Ti5Si3O (space group P6_3/mcm), zirconium at the titanium position (8-fold site), 10% Zr doping; PBEsol+DMFT; largest persistent d-electron local moment in the paramagnet 0.134 Bohr magnetons; largest instantaneous d-shell magnetic moment 1.647 Bohr magnetons
HfMoN2 (space group Pnma), (010) surface plane, d_slab = 4.5 Å; r2SCAN+SOC; density of states N(E) averaged over approximately E_F ± 0.2 eV 0.505 states/eV per atom
Ti4TaAl2C3 (space group R3m), S substituting for C (site 3 of 3), 1 in 12; GGA-PBEsol; density of states N(E) averaged over approximately E_F ± 0.4 eV 0.363 states/eV per atom
Cd3S2Se (space group P63mc), (10-10) surface, 3.6 Å film; HSE; EA 3.39 eV